- CsTlO2 (space group I-42d): hybrid DFT (HSE06) calculated Eg (direct) 1.81 eV
- Cu2 Si1 Te4 Zn1 (space group Pmn2_1): DFT (r2SCAN) calculated Eg (direct) 0.68 eV; vs experiment: Cu2 Si1 Te4 Zn1 (tetragonal, I-42m): band gap 1.47 eV
- PbSn2F6 (space group P-1): hybrid DFT (HSE06) calculated band gap 4.07 eV
- I2 O1 Si1 (space group P2_1): DFT (PBE) volume per atom 43.0 Å³/atom
- potassium nickel bromide K2NiBr6 (space group Fm-3m): r2SCAN+rVV10 net magnetic moment μ 0.00 μ_B/atom
- samarium iron palladium oxide Sm4Fe3PdO12 (space group P2_1/c): a study of an altermagnet's splitting in HSE06 (with r2SCAN's k-mesh correction) (remark: from a coarse k-mesh) average altermagnetic spin splitting (HSE06) 0.169 eV
- Rb3(OH)3·2H2O (space group P1): r2SCAN+rVV10 ΔHf -1.34 eV per atom
- I2 K4 Te1 (space group P4_122), compare: mixture: RPBE V0 (RPBE) 61.82 Å³/atom, formation energy computed using the RPBE functional -1.260 eV per atom
- Gd4Mg2Ni2Ag (space group Cmmm): DFT (r2SCAN) calculated band gap 0.00 eV
- MgGeO2(OH)2 (space group Pm): r2SCAN+rVV10 ΔHf -1.90 eV per atom
- intermetallic AuInPb (space group F-43m): DFT (r2SCAN) mass per unit volume 10.97 g/cm^3, cohesive energy (E_coh) 3.04 eV per atom, electronic DOS g(EF) 0.38 per eV per atom
- B2 Be2 O5 (space group Aea2): DFT (r2SCAN) volume per atom 7.2 Å³/atom